1. (100)-oriented C11H10Cl2CuIN2S2 surface (P-1, no. 2), terminated by H (out of CH), with S (out of CS), C (out of CH), H (out of CH), H, C, S, C (out of CS), C, C (out of CH) and H beneath: r2SCAN+rVV10 E_surf 0.13 J/m^2
2. Rb4Fe2O5 (C2/c), (010) surface, ending in Rb over Rb and 2 O: r2SCAN+U E_surf 0.52 J/m^2
3. (100)-oriented Ruddlesden–Popper Ru3Sr4O10 surface (Cmce, no. 64), O-terminated, with Sr beneath: r2SCAN E_surf 0.71 J/m^2
4. (10-11)-oriented calcite-type GaBO3 surface, terminated by half a layer of BO, with O beneath: r2SCAN E_surf 1.45 J/m^2
5. (010)-oriented RuDySr2O6 surface (P21/c, no. 14), O-terminated, with O and Sr beneath: r2SCAN E_surf 1.33 J/m^2
6. (010)-oriented BaMo2O16P4 surface (P21/c, no. 14), terminated by half a layer of O, with half a layer of O, MoP, O, O, O, O, P, O, O, Ba, O, O, P, O, O, O, O, MoP, 2 O, 2 O and MoP beneath: r2SCAN+U E_surf 1.24 J/m^2
7. Mg2TaN3 (C2/m), (131) surface, ending in Mg2TaN3 over Mg2TaN3: r2SCAN E_surf 1.27 J/m^2
8. (001)-oriented In4Sr surface (C2/m, no. 12), In-terminated, with In and Sr beneath: r2SCAN E_surf 0.67 J/m^2
9. Mg2Rh3Zn (Cmmm), (001) surface, ending in half a plane of Rh over Mg2Zn: r2SCAN E_surf 1.99 J/m^2
10. Zn2(BO3)(OH) (P21), (001) surface, ending in H over O: r2SCAN E_surf 0.56 J/m^2
11. (110)-oriented Mg24Ho5 surface (I-43m, no. 217), terminated by 2 Mg, with HoMg2 beneath: r2SCAN E_surf 0.85 J/m^2
12. ScFeGe (P-62m), (10-10) surface, ending in Sc over Ge: r2SCAN E_surf 1.73 J/m^2
13. D022 VNi3 (I4/mmm), (101) surface, ending in half a plane of Ni over Ni and V: r2SCAN E_surf 3.15 J/m^2
14. (112)-oriented CaBe2Ge2-type Ni2LaAs2 surface, NiAs-terminated, with La2Ni2As2 beneath: r2SCAN E_surf 0.99 J/m^2
15. (110)-oriented LaSb2 surface (Cmce, no. 64), terminated by LaSb (out of LaSb2), with Sb (out of LaSb2) and LaSb2 beneath: r2SCAN+rVV10 E_surf 0.92 J/m^2
16. (10-10)-oriented W2Rb3Cl9 surface (P63/mmc, no. 194), terminated by half a layer of RbCl, with 2 Cl beneath: r2SCAN+U+rVV10 E_surf 0.18 J/m^2